Simulation summary

- Cl6LiRb2Tb (I4/m, no. 87): r2SCAN meta-GGA (remark: 4f moments left out) net magnetization 0.00 Bohr magnetons per atom
- AgIn5S8 (F-43m): r²SCAN's bands fitted to HSE06's (with spin-orbit coupling) energy gap E_g of the band structure used, at the HSE06+SOC level 0.95 eV
- Cu2Te3Zr (C2/m, no. 12): rev-vdW-DF2 calculated density 6.69 g cm⁻³, energy relative to competing phases -20 meV/atom, density of states at the Fermi level 0.05 per eV per atom
- LuAM (Al2Lu4O9), (20-1) facet: r2SCAN meta-GGA E_surf 1.39 J/m^2
- CdCsIn3(001) (I4mm, no. 107), a different cut: r²SCAN+rVV10 E_surf 0.55 J/m^2
- AlLa2Te (C2/m, no. 12): r2SCAN meta-GGA average volume per atom 32.6 Å^3/atom
- CuNiMnO4 (Imma), temperature: 300: Boltzmann equation in PET-OMat, on a structure that the potential relaxed and DFT didn't (remark: without scattering by spins) average κ_L at room temperature (MLIP, BTE) 6.54 W/mK, maximum directional lattice thermal conductivity κ_lat at room temperature (BTE with MLIP force constants) 7.56 W/mK, smallest principal value of the MLIP-based BTE lattice thermal conductivity tensor at room temperature 5.52 W/mK, highest-to-lowest directional ratio of lattice thermal conductivity κ_l at room temperature obtained by solving the BTE with a machine learning potential (MLP) 1.37, κ_L,avg (300 K, isotopically pure, BTE, MLIP) 6.59 W/mK, κ_L along a at room temperature (MLIP, BTE) 5.52 W/mK
- G-phase Al16Co7Ti6(110): r2SCAN meta-GGA E_surf 2.03 J/m^2
- AgAlSTe (Cc, no. 9): r2SCAN meta-GGA largest eigenvalue of κ_lat (r2SCAN, phonon BTE, T = 300 K) 1.38 W/mK
- La3RhSn (Pnma), (103) surface: r2SCAN meta-GGA work function Φ 2.54 eV
- Pb2Sb2O7 (Ima2): HSE06 hybrid DFT lattice thermal conductivity along the a axis at room temperature from the Boltzmann transport equation with HSE06 1.94 W/mK, lattice thermal conductivity κ_b at room temperature from HSE06 BTE calculations 1.54 W/mK, lattice part of the thermal conductivity parallel to c at room temperature (Boltzmann transport theory, HSE06 hybrid DFT) 1.63 W/mK, cutoff MFP giving half of the total lattice thermal conductivity at room temperature by the BTE with the HSE06 hybrid functional 3.2 nm, average lattice thermal conductivity without isotope scattering at room temperature from the Boltzmann transport equation using HSE06 1.70 W/mK, proportion of heat-carrying phonon scattering due to 4-phonon interactions at room temperature (Peierls-Boltzmann equation, HSE06 hybrid functional) 16.0 %
- Ge6Mn6Tm (P6/mmm, no. 191): r²SCAN+DMFT at 600 K with a fixed double counting, paramagnetic, with an assumed rate for phonons ρ(T = 600 K) calculated within DMFT 173 micro-ohm cm, thermopower at 600 K from DMFT -3.5 μV/K
- La2O2Te (I4/mmm, no. 139): HSE06 hybrid DFT calculated VBM–CBM gap 2.77 eV
- Hf6NO2 (P-31m, no. 162): Meep, on r²SCAN wire-grid extinction ratio (ER) at λ = 248 nm 26.6 dB, TM transmittance of the wire-grid polarizer at 248 nm 45 %
- NiSSc2 (Cmcm, no. 63): HSE06 with spin-orbit coupling E_g (HSE06+SOC) 0.00 eV
- half-Heusler LuPdSb: HSE06 hybrid DFT calculated min. direct gap 1.08 eV
- SrZn5 (P6/mmm): r2SCAN meta-GGA calculated density 6.31 g cm⁻³, energy relative to competing phases 27 meV/atom, cohesive energy 1.76 eV per atom, density of states at the Fermi level 0.33 per eV per atom
- Ba3Ir2NiO9 (P63/mmc, no. 194): r2SCAN meta-GGA formation energy per atom -1.88 eV per atom
- KS2Sb(111) (C2/c, no. 15): r²SCAN+rVV10 E_surf 0.32 J/m^2
- CHfInNb(10-10) (P-3m1, no. 164): r2SCAN meta-GGA work function Φ 4.01 eV
- Ge6Mg5Pr4 (Cmc21, no. 36): r2SCAN meta-GGA G-modulus 48 GPa, elastic modulus (E) 116 GPa
- La5Mo2O12 (C2, no. 5): r²SCAN+U G-modulus 51 GPa, elastic modulus (E) 135 GPa
- Ba2SrUO6 (Fm-3m), carriers: electrons: HSE06 without spin-orbit coupling, over all directions (remark: or more) electron effective mass 50.00 m0
- SbAsTeSe2 (R3m): r²SCAN+rVV10 average volume per atom 26.8 Å^3/atom
- Bi2La4Sn(211) (I-42d, no. 122): DFT (PBEsol) E_surf 0.91 J/m^2
- GeInSe (R-3m, no. 166), temperature: 300: HSE06+D3 BTE-calculated κ_latt in the direction of easiest heat flow at room temperature (DFT-HSE06) 16.74 W/mK, average lattice thermal conductivity without isotope scattering at room temperature from the Boltzmann transport equation using HSE06 12.67 W/mK, proportion of heat-carrying phonon scattering due to 4-phonon interactions at room temperature (Peierls-Boltzmann equation, HSE06 hybrid functional) 13.5 %, cutoff MFP giving half of the total lattice thermal conductivity at room temperature by the BTE with the HSE06 hybrid functional 90.4 nm, lattice thermal conductivity along the a axis at room temperature from the Boltzmann transport equation with HSE06 16.74 W/mK, lattice thermal conductivity κ_b at room temperature from HSE06 BTE calculations 16.74 W/mK
- C3OZr4 (Cmmm, no. 65): DFT (PBEsol) ρ(300 K) 16.2 micro-ohm cm
- Ga2SnTe (I-42d, no. 122): G0W0@HSE06 with spin-orbit coupling signed inversion gap at the G0W0 level (negative when bands are inverted) 0.64 eV, G0W0 class margin 0.64 eV
- BeP2 (C2/c, no. 15): HSE06 hybrid DFT valence band complexity factor N_v*K* from HSE06 2.0, HSE06 hole effective mass along the lightest direction 0.41 m0, HSE06-calculated hole mass m_h along the highest-mass direction 0.46 m0, HSE06 minimum direct VB1–VB2 splitting near the VBM 0.03 eV, assured HSE06 complexity factor for holes 2.0, assured m*_DOS,h (HSE06) 0.66 m0
- Ca4Mg3H14 (P-62m), gap: G0W0, wavelength: 589, thickness: 500: r2SCAN meta-GGA calculated E_P at the smallest direct gap 0.12 eV
- In3Se4 (R-3m), (0001) surface: r²SCAN+rVV10 E_surf 0.14 J/m^2
- Cu4Ge4Zr3 (Immm, no. 71): r2SCAN meta-GGA average volume per atom 15.7 Å^3/atom